First-principles data

Q: What does ωB97X-D3(BJ) give for the vapor-phase addition of BCl$_{3}$ to the niobium complex Nb((CH$_{3}$)$_{3}$CN)(N(CH$_{3}$)$_{2}$)3 to form Nb(BCl$_{2}$NC(CH$_{3}$)$_{3}$)(N(CH$_{3}$)$_{2}$)3Cl?
A: The transition-state entropy at 298 K and 1 bar (relative to the separated reactants, singlet path, step 2 of 2) is -210.4 J/(mol K) and the zero-point contribution to the transition-state enthalpy (relative to the separated reactants, singlet path, step 2 of 2) is 10.0 kJ/mol.

Task: estimate the ωB97X-D3(BJ) result for the gas-phase proton-transfer reaction PtHF$_{5}$ + H$_{2}$ → PtH$_{2}$F$_{4}$ + HF (remark: a species has a lower, rearranged form).
Answer: transition-state entropy at 298 K and 1 bar (relative to the separated reactants, triplet path, step 2 of 2) -87.5 J/(mol K) and zero-point contribution to the transition-state enthalpy (relative to the separated reactants, triplet path, step 2 of 2) 3.4 kJ/mol

Task: estimate the ωB97X-D3(BJ) result for the ligand-exchange pathway from PtHCl(CO)$_{2}$ + SiH$_{4}$ to PtH$_{2}$(CO)$_{2}$ + SiH$_{3}$Cl in the gas phase.
Answer: transition-state entropy at 298 K and 1 bar (relative to the separated reactants, singlet path, step 1 of 2) -147.5 J/(mol K) and zero-point contribution to the transition-state enthalpy (relative to the separated reactants, singlet path, step 1 of 2) 5.3 kJ/mol

Q: What does ωB97X-D3(BJ) give for the oxidative addition reaction Rh(Me-amd)(CO)(g) + H$_{2}$S(g) → RhH(Me-amd)(SH)(CO)(g) (Me-amd: N,N'-dimethylacetamidinate)?
A: The transition-state entropy at 298 K and 1 bar (relative to the separated reactants, singlet path, step 2 of 2) is -162.2 J/(mol K) and the zero-point contribution to the transition-state enthalpy (relative to the separated reactants, singlet path, step 2 of 2) is 3.2 kJ/mol.

Task: estimate the ωB97X-D3(BJ) result for the gas-phase oxygen transfer Pt(PF3)3 + N2O → PtO(PF3)3 + N2.
Answer: transition-state entropy at 298 K and 1 bar (relative to the separated reactants, triplet path, step 1 of 2) -126.0 J/(mol K) and zero-point contribution to the transition-state enthalpy (relative to the separated reactants, triplet path, step 1 of 2) -3.2 kJ/mol

Q: What does ωB97X-D3(BJ) (ωB97X-V for some structures) give for the gas-phase ligand exchange Ni(CH2CHCH2)2 + SiH3N(CH3)2 → Ni(CH2CHCH2)(N(CH3)2) + SiH3CH2CHCH2?
A: The transition-state entropy at 298 K and 1 bar (relative to the separated reactants, singlet path, step 2 of 2) is -150.7 J/(mol K) and the zero-point contribution to the transition-state enthalpy (relative to the separated reactants, singlet path, step 2 of 2) is -2.3 kJ/mol.

Q: What does ωB97X-D3(BJ) give for TaI$_{5}$ + Al(N(CH$_{3}$)$_{2}$)3 → Ta(N(CH$_{3}$)$_{2}$)I4 + Al(N(CH$_{3}$)$_{2}$)2I (ligand exchange, gas phase)?
A: The transition-state entropy at 298 K and 1 bar (relative to the separated reactants, singlet path, step 2 of 2) is -199.9 J/(mol K) and the zero-point contribution to the transition-state enthalpy (relative to the separated reactants, singlet path, step 2 of 2) is 6.2 kJ/mol.

Task: estimate the ωB97X-D3(BJ) result for the gas-phase ligand exchange Co(EtCp)2 + AlH3 → CoH(EtCp) + AlH2(EtCp).
Answer: transition-state entropy at 298 K and 1 bar (relative to the separated reactants, doublet path, step 1 of 2) -156.2 J/(mol K) and zero-point contribution to the transition-state enthalpy (relative to the separated reactants, doublet path, step 1 of 2) 7.9 kJ/mol

Task: estimate the ωB97X-D3(BJ) result for the gas-phase ligand exchange Ir(CH2CHCHCH2)Cp + Al(CH3)3 → Ir(CH2CHCHCH2)(CH3) + Al(CH3)2Cp.
Answer: transition-state entropy at 298 K and 1 bar (relative to the separated reactants, singlet path, step 1 of 2) -196.3 J/(mol K) and zero-point contribution to the transition-state enthalpy (relative to the separated reactants, singlet path, step 1 of 2) 5.4 kJ/mol

Q: What does ωB97X-D3(BJ) give for the addition channel of the gas-phase WO$_{2}$Cl$_{2}$ + HCOOH reaction leading to WO(HCOO)(OH)Cl$_{2}$?
A: The transition-state entropy at 298 K and 1 bar (relative to the separated reactants, singlet path, step 2 of 2) is -182.5 J/(mol K) and the zero-point contribution to the transition-state enthalpy (relative to the separated reactants, singlet path, step 2 of 2) is 2.0 kJ/mol.

Q: What does ωB97X-D3(BJ) give for the ligand-exchange pathway from SiH(OCH$_{3}$)$_{3}$ + SiH$_{4}$ to SiH$_{2}$(OCH$_{3}$)$_{2}$ + SiH$_{3}$OCH$_{3}$ in the gas phase?
A: The transition-state entropy at 298 K and 1 bar (relative to the separated reactants, singlet path) is -171.2 J/(mol K) and the zero-point contribution to the transition-state enthalpy (relative to the separated reactants, singlet path) is 11.6 kJ/mol.